Computed values

r²SCAN+rVV10 gives the etch step (*Ge)SiH2(OH) + HCl(g) → *GeH + SiH2Cl(OH)(g) (HCl breaking the last Si-Ge back bond) on Ge(111), with one H on each top Ge atom (1.25 nm² cell) a bond length d_Ge–H in the product for the bond formed in the reaction of 1.54 Å.